formula & space group & functional & remark & result \\
\hline
Y2AlN3 & Immm & DFT-PBEsol & doubtful & orientationally averaged electronic relative permittivity ε$_r$,∞ 9.316; mean long-wavelength refractive index 3.052 \\
orthorhombic RbKAuSb & Ama2 & DFT-PBEsol & - & ΔH$_f$ -0.5 eV per atom \\
rhombohedral CdPbF$_6$ & R$\bar{3}$ & GW (G₀W₀@HSE06) & - & calculated E$_g$ (direct) 6.005 eV \\
tetragonal MgLuNS & P4/mmm & DFT-PBEsol & doubtful & mean long-wavelength refractive index 2.996 \\